monoclinic InAlS2 [#15] (on the lattice of InAlSe2) was studied in AK13, where its calculated electronic band gap equals 1.6 eV.
Within r2SCAN, orthorhombic Ba2Au3Ga [#25] is found to have a density of states within about 0.2 eV of the Fermi energy of 0.534 states/eV per atom, a modulus of rigidity (Hill average) of 17.36 GPa, a Hill Young's modulus EH of 46.53 GPa, a Poisson's ratio (Hill) of 0.341, a polycrystalline longitudinal elastic wave velocity vl of 2.797 km/s and an aggregate shear-wave velocity VS of 1.375 km/s.
Within HSE06+D3, monoclinic CdPSeS2 [#12] is found to have a calculated smallest valence-to-conduction band gap at the same k-point of 3.113 eV.
Within HLE17, SnSiGe2 [P3m1] is found to have a density of states within about 0.2 eV of the Fermi energy of 0.031 states/eV per atom.
tetragonal CrFe2GaC [#123] was studied in PBEsol+DMFT, where its largest screened d-shell local moment in the paramagnetic phase equals 1.289 μB, its largest instantaneous d-shell moment m_inst equals 2.349 μB and its m*/m_band equals 3.031.
orthorhombic RhPtZnCd [#47] was studied in PBEsol (remark: without LO-TO splitting), where its highest-frequency Γ mode without LO–TO splitting equals 243 cm^-1.
GaBNAs [Pmc21] (on the lattice of GaBNP) was studied in r2SCAN, where its nearest-neighbor distance averaged over all atoms equals 1.790 angstrom and its ⟨d⟩ from the As site to its 2 NNs equals 2.055 angstrom.
Within r2SCAN, tetragonal TaNiGe2 [#123] is found to have a density of states within about 0.2 eV of the Fermi energy of 1.009 states/eV per atom, an average band velocity magnitude at EF of 3.100 10⁵ m/s, a ħω_p (directional average) of 5.433 eV, an ab-plane unscreened plasma frequency of 6.225 eV, a ħω_p,c of 3.326 eV and a directionally averaged resistivity–mean free path product of 8.054 10⁻¹⁶ Ω m².